| formula | space group | functional | remark | formation energy [eV/atom] |
|---|---|---|---|---|
| Ni₂HfMg | Fm3̄m | SOGGA | - | -0.3 |
| Ba₄PI₂Br₃ | Cm | r2SCAN+D3(BJ)-ATM+SOC | doubtful: it includes the strain energy of another functional's geometry | -2.2 |
| Mo₂PtNbSe₈ | Pmm2 | r2SCAN+D3(BJ) | - | -0.5 |
| Cu₃SrS₂O₂ | Amm2 | r2SCAN+D3(BJ)-ATM | - | -0.9 |
| AlGaHgTe₂Se₂ | C2 | r2SCAN | - | -0.6 |
| GaKCsCl₅ | Imm2 | BLYP | - | -1.6 |
| Cd₃BeS₄ | I4̄2m | HSE06 | - | -0.8 |
| ZnCd₃Se₄ | P4̄3m | PBEsol | - | -0.6 |
| CrMo2Co6Zn3 | Cmmm | SevenNet-l3i5 (machine-learned potential) | - | 0.0 |
| NbNiCo4 | F-43m | HSE06 | - | 0.0 |
| CaBaLi₂Sb₂ | P3̄m1 | vdW-DF3-opt2 | - | -1.0 |
| Ti₅Sc | P6̄2m | PBEsol | - | 0.0 |
| AlIn₂Sc₂N₅ | R3m | PBEsol | - | -0.9 |
| MgHgCd₂S₄ | R3m | PET-OMat-S (machine-learned potential) | - | -0.7 |
| InCu₄Ca | F4̄3m | HSE06 | doubtful: it includes the strain energy of another functional's geometry | -0.2 |
| Sn₈AgIn | C222 | r2SCAN | - | 0.2 |
| BSe | R3̄m | r2SCAN+D4 | - | -0.2 |
| Nb₂PbO₆ | C2/m | r2SCAN+rVV10 | - | -2.6 |
| GaB₂NSb₂ | P3m1 | PBEsol | - | 0.2 |
| Cd₂ZnC₃N₆ | C2/m | PET-OMat-S (machine-learned potential) | - | 0.0 |
| ThIn2F6 | P-62m | r2SCAN | - | -3.2 |
| Al₃ZnZr₂ | P6₃/mmc | PET-OMAD-S (machine-learned potential) | - | -0.5 |
| BiAlO₄ | Cmmm | HSE06 | doubtful: it includes the strain energy of another functional's geometry | -1.7 |
| AgLaCa₂F₈ | I4/mmm | PBEsol | - | -3.5 |
| AlGaSe₃ | R32 | PBEsol | - | -0.6 |
| TiSi3O8 | P-4 | SevenNet-l3i5+D3(BJ) (machine-learned potential) | - | -2.8 |
| AuBa | P6₃/mmc | HSE06 | - | -0.6 |
| Ga7P2N2Sb3 | R3m | r2SCAN | - | 0.0 |
| InZrSc₂ | P4/mmm | PBEsol | - | -0.3 |
| AlIrBe₄ | F4̄3m | r2SCAN | - | -0.6 |
| VWNbC₃ | Amm2 | r2SCAN | - | -0.2 |
| Sc5Y3N8 | R-3m | HSE06 | - | -1.9 |